formula & symmetry & case & theory & remark & surface energy [J/m²] \\
\hline
CuMgAs (11-20) surface & P3m1 & thickness t = 4.1 Å & DFT (PBEsol) & - & 0.81 \\
LaLiGe$_{2}$ (001) surface & Pnma & thickness t = 16.2 Å & MACE-MPA-0 (machine-learned potential) & - & 0.91 \\
Zn$_{3}$Mg$_{4}$ (0001) surface & P6$_{3}$/m & thickness t = 11.5 Å & optB88-vdW & doubtful: it includes the strain energy of another functional's geometry & 0.84 \\
BaSr3Zn2 & P4mm & (110) surface, 5.5 Å film & PET-OMat-S (machine-learned potential) & - & 0.33 \\
FeCaPN (100) surface & P4/nmm & thickness t = 7.3 Å & vdW-DF-cx & doubtful: it includes the strain energy of another functional's geometry & 2.17 \\
RuPu (110) surface & Pm-3m & thickness t = 4.7 Å & DFT (PBEsol) & doubtful & 1.35 \\
Mg$_{2}$GeSe$_{4}$ (101) surface & I-42m & thickness t = 5.2 Å & r2SCAN meta-GGA & - & 0.24 \\
SnRaLi$_{2}$Se$_{4}$ (100) surface & I-42m & thickness t = 3.6 Å & HSE06 hybrid DFT & - & 0.33 \\
BaAgAsTe3 & P21/m & (110) surface, 7.8 Å film & TM & doubtful: it includes the strain energy of another functional's geometry & 0.35 \\
zinc diarsenide (ZnAs$_{2}$) & P4$_{3}$2$_{1}$2 & (001) surface, thickness t = 9.7 Å & HSEsol & doubtful: it includes the strain energy of another functional's geometry & 0.45 \\
Sc3Pd2Zn & P4/mmm & (110) surface, 7.0 Å film & HSE06 hybrid DFT & doubtful: it includes the strain energy of another functional's geometry & 1.32 \\
Lu2O3 & R-3c & (10-11) surface, 9.2 Å film & HSE06 hybrid DFT & - & 1.83 \\
ScTiPd2 & P4/mmm & (110) surface, 6.7 Å film & HSE06 hybrid DFT & doubtful: it includes the strain energy of another functional's geometry & 1.30 \\
PdAl3 & Pnma & (100) surface, 10.1 Å film & r2SCAN meta-GGA & doubtful: the cells may differ in a second way, such as a distortion that only some of them made, so their differences needn't come from the stated change & 1.40 \\
Rb$_{3}$OI (11-20) surface & P6$_{3}$/mmc & thickness t = 15.4 Å & MS-PBEl & doubtful: it includes the strain energy of another functional's geometry & 0.09 \\
Na2LiPSe4 & I-4 & (100) surface, 7.1 Å film & r²SCAN+D3(BJ) & doubtful: it includes the strain energy of another functional's geometry & 0.33 \\
Y5SbBi4 & Immm & (100) surface, 4.4 Å film & r2SCAN meta-GGA & - & 0.87 \\
B20 AlPt (001) surface & - & thickness t = 4.9 Å & vdW-DF2 & doubtful: it includes the strain energy of another functional's geometry & 0.98 \\
Ag$_{2}$LaCa$_{2}$Ge$_{2}$ (11-20) surface & R-3m & thickness t = 4.6 Å & r²SCAN+SOC & doubtful: it includes the strain energy of another functional's geometry & 0.75 \\
NbVO$_{4}$ (100) surface & Cmm2 & thickness t = 9.9 Å & GAM & doubtful: it includes the strain energy of another functional's geometry & 0.64 \\
Ir$_{4}$FeRu$_{4}$ (101) surface & I4/mmm & thickness t = 10.2 Å & DFT (PBEsol) & - & 3.53 \\
protactinium(IV) chloride (PaCl$_{4}$) & I4$_{1}$/amd & (110) surface, thickness t = 8.8 Å & SevenNet-0 (machine-learned potential) & - & 0.13 \\
NiCo$_{2}$Y$_{3}$ (110) surface & P4/mmm & thickness t = 9.4 Å & HSE12s & doubtful: it includes the strain energy of another functional's geometry & 1.27 \\
Tl$_{5}$LaS$_{4}$ (100) surface & C2/m & thickness t = 16.6 Å & PET-OMat-S (machine-learned potential) & - & 0.02 \\
Ta2W & P-3m1 & (10-10) surface, 7.9 Å film & DFT (PBEsol) & - & 3.32 \\
Sc5MnCu4 & P4/mmm & (110) surface, 4.5 Å film & SevenNet-0 (machine-learned potential) & - & 1.07 \\
Bi$_{2}$RbBr$_{7}$ (010) surface & P-1 & thickness t = 9.1 Å & HSE06 hybrid DFT & doubtful: it includes the strain energy of another functional's geometry & 0.02 \\
barium zinc oxide (BaZnO$_{2}$) & Pna2$_{1}$ & (010) surface, thickness t = 7.3 Å & HSE06 hybrid DFT & - & 0.52 \\
MnRhP & Pnma & (001) surface, 14.0 Å film & HSE06 hybrid DFT & doubtful: it includes the strain energy of another functional's geometry & 1.39 \\
PtMg$_{4}$Si$_{2}$ (11-20) surface & R-3m & thickness t = 11.0 Å & HISS & doubtful: it includes the strain energy of another functional's geometry & 0.95 \\
TaMgN$_{2}$ (101) surface & I4$_{1}$/amd & thickness t = 7.7 Å & HSEsol+SOC & doubtful: it includes the strain energy of another functional's geometry & 2.54 \\
Bi$_{2}$In$_{3}$Ca (110) surface & C2/c & thickness t = 11.2 Å & r2SCAN meta-GGA & - & 0.27 \\